Simulation summary

## intermetallic HfAg(001) surface (space group P4/nmm), d_slab = 19.6 Å
rev-vdW-DF2 results
DOS within ~0.2 eV of E_F: 0.819 states/eV per atom

## intermetallic Mg14ZnGa (space group P-6m2), neutral hydrogen in an interstitial position, 48-atom supercell
r2SCAN-L results
DOS within ~0.4 eV of E_F: 0.360 states/eV per atom

## potassium indium gold iodide (KInAu2I4) (space group I222)
DFT-HSE06 results
atomic volume: 41.4 Å3/atom

## intermetallic RuNi2Cu2(10-11) surface (space group R-3m), d_slab = 6.6 Å
DFT-HSE06 results
calculated VBM–CBM gap: 0.00 eV